Computed values

One impact of a neutral 25 eV He atom on clean (100)-oriented tungsten surface (perpendicular impact on a slab at 0 K, lateral offsets of 0.55 Å from an uppermost W and 1.49 Å from W lying 1.5 Å below the top, depth positive below the highest host atom) was studied in r2SCAN molecular dynamics (remark: one trajectory, not a mean), where its projectile–nearest-atom separation at 13.1 fs equals 1.93 angstrom, its projectile–nearest-atom separation at 17.1 fs equals 2.30 angstrom, its projectile–nearest-atom separation at 22.9 fs equals 2.61 angstrom, its projectile–nearest-atom separation at 28.7 fs equals 2.85 angstrom and its projectile–nearest-atom separation at 32.5 fs equals 3.62 angstrom.

Within r2SCAN molecular dynamics, one impact of a neutral 25 eV Xe atom on (100)-oriented silicon with 10.2 × 10¹⁴ chlorine atoms/cm² added to its bare p(2×2) asymmetric-dimer surface (θ = 0°, impact point 0.1 Å from the uppermost Si atom, impact parameter 1.85 Å to an Cl at +1.0 Å and 0.10 Å to an Si at 0 Å relative to the top, T_s = 0 K, depth positive below the highest host atom, negative above) (remark: one trajectory, not a mean) is found to have a projectile–nearest-atom separation at 69.9 fs of 2.24 angstrom, a projectile–nearest-atom separation at 111.8 fs of 2.86 angstrom, a projectile–nearest-atom separation at 195.8 fs of 3.14 angstrom, a projectile–nearest-atom separation at 279.8 fs of 3.06 angstrom, a projectile–nearest-atom separation at 405.8 fs of 3.58 angstrom and a projectile–nearest-atom separation at 489.8 fs of 4.28 angstrom.

One impact of a neutral 50 eV Ar atom on uncovered (-111) face of HfO2 in the monoclinic phase (angle of incidence 75° (normal = 0°), 1.67 Å from Hf 0.9 Å below the top and 1.94 Å from O 0.4 Å below the top, 0 K, depth below the topmost host atom, negative for positions above it) was studied in r2SCAN molecular dynamics (remark: one trajectory, not a mean), where its projectile–nearest-atom separation at 25.9 fs equals 2.89 angstrom, its projectile–nearest-atom separation at 30.1 fs equals 3.07 angstrom, its projectile–nearest-atom separation at 55.3 fs equals 2.23 angstrom, its projectile–nearest-atom separation at 61.4 fs equals 1.95 angstrom, its projectile–nearest-atom separation at 77.2 fs equals 2.30 angstrom and its projectile–nearest-atom separation at 107.4 fs equals 2.73 angstrom.

One impact of a neutral 25 eV Xe atom on Si0.5Ge0.5(100)-(2×1), with one Cl on each dimer atom (incident along the normal, on a line that passes 0.53 Å from Cl 2.0 Å above the top and 1.22 Å from Ge at the top, slab at 0 K, depths below the host's highest atom, negative above it) was studied in r2SCAN molecular dynamics (remark: one trajectory, not a mean), where its projectile–nearest-atom separation at 1.3 fs equals 4.06 angstrom, its projectile–nearest-atom separation at 11.6 fs equals 3.44 angstrom, its projectile–nearest-atom separation at 22.3 fs equals 2.81 angstrom, its projectile–nearest-atom separation at 33.4 fs equals 2.25 angstrom, its projectile–nearest-atom separation at 46.2 fs equals 2.04 angstrom and its projectile–nearest-atom separation at 67.8 fs equals 2.22 angstrom.

Within r2SCAN molecular dynamics, one impact of a neutral 25 eV Ar atom on initially bare TiN(100), after 5.6 exchanges per nm² of N for O (0° (normal) incidence, 1.02 Å from O at the surface top and 1.35 Å from Ti 0.2 Å below the top, 0 K, depth below the topmost host atom, negative for positions above it) (remark: one trajectory, not a mean) is found to have a projectile–nearest-atom separation at 1.2 fs of 3.99 angstrom, a projectile–nearest-atom separation at 7.1 fs of 3.36 angstrom, a projectile–nearest-atom separation at 13 fs of 2.75 angstrom, a projectile–nearest-atom separation at 18.9 fs of 2.19 angstrom, a projectile–nearest-atom separation at 26.3 fs of 1.78 angstrom and a projectile–nearest-atom separation at 31.9 fs of 1.75 angstrom.

One impact of a neutral 5 eV H atom on self-supported h-BN sheet one atomic layer thick (normal incidence, on a line 0.71 Å from B and 0.73 Å from N, both at the top, slab at 0 K, depth measured down from the highest host atom, negative above it) was studied in r2SCAN molecular dynamics (remark: one trajectory, not a mean), where its projectile–nearest-atom separation at 14.2 fs equals 1.81 angstrom, its projectile–nearest-atom separation at 16.7 fs equals 2.44 angstrom and its projectile–nearest-atom separation at 19.1 fs equals 3.09 angstrom.

Within r2SCAN molecular dynamics, one impact of a neutral 25 eV Xe atom on amorphous SiO2 with 4.1 Si-CH3 per nm² (normally incident, aim offset 0.1 Å from the highest Si atom, line passing H (1.7 Å above the top) at 1.28 Å and C (0.8 Å above the top) at 1.40 Å, slab 0 K, depth origin at the host's highest atom, increasing downward, negative above) (remark: one trajectory, not a mean; a learned potential made the glass) is found to have a projectile–nearest-atom separation at 64.3 fs of 2.02 angstrom, a projectile–nearest-atom separation at 74.8 fs of 2.13 angstrom, a projectile–nearest-atom separation at 155.8 fs of 2.31 angstrom, a projectile–nearest-atom separation at 236.5 fs of 2.45 angstrom, a projectile–nearest-atom separation at 357.6 fs of 3.35 angstrom and a projectile–nearest-atom separation at 438.6 fs of 3.73 angstrom.